First-principles data

compound, case, theory, remark, result
Heusler Cu₂InSc, -, r2SCAN, not checked against measurements, ρ₀λ figure of merit in the constant-mean-free-path approximation 13.5 ×10⁻¹⁶ Ω m²
free-standing monolayer 1H-MoS2 with one Mo vacancy, in a periodic sheet of 80 atoms, r2SCAN+rVV10, -, total spin magnetic moment 0.00 μB; radius of the widest straight channel through the sheet (to the nuclei) 1.91 Å; largest displacement of an atom as the defect relaxes 0.08 Å
amorphous oxide with a metal composition of In:Ga:Zn = 2:1:3, "In atom (bonded to 4 O and 1 H; to 4 O without the defect; 1.96 Å from the defect) at interstitial H (charge -1; as H on metal; nearest metals Zn at 1.7 Å, In at 2.0 Å, Zn at 3.0 Å, In at 3.0 Å and Zn at 3.5 Å)", LAK on r2SCAN geometries, "such values missed their lab check, which had only other elements; a learned potential made the glass; usually not the lowest form at this charge", ¹¹⁵In C_Q -167 MHz
the gas-phase dissociation CF → C + F, -, ωB97M-V//ωB97X-D3(BJ), not checked against measurements, BDE at 0 K 5.74 eV
Ru atom dissolved interstitially in amorphous Ta₂O₅, "defect charge +2, E_F at mid-gap, mean over cells (lowest-energy site in each)", DD-PBE0 on r2SCAN geometries, not checked against measurements; a learned potential made the glass, dissolution energy with respect to a free Ru atom -4.93 eV
gas-phase reaction Al(CH3CH(CH2)CH3)Cl2 → Al(CH3CH(CH2)CH3)Cl + Cl, -, RPBE//PBE0-D3(BJ), not checked against measurements, molar enthalpy of reaction at 298 K 452.6 kJ mol⁻¹
L10 CdPt, -, r2SCAN + Boltzmann transport, this method missed its lab check, "phonon-limited electrical resistivity along a at 673 K 10.3 micro-ohm cm; phonon-limited electrical resistivity along c at 673 K 6.11 micro-ohm cm; average electrical resistivity over crystal directions at 673 K, phonon scattering only 8.36 micro-ohm cm"
gaseous IrClBr2, name: dibromochloroiridium, PBE0-D3(BJ)//ωB97X-D3(BJ), not checked against measurements; a ground state's spin is unsure, adiabatic ionization potential 9.16 eV; adiabatic electron affinity (AEA) 3.26 eV; anion vertical electron detachment energy (VEDE) 3.41 eV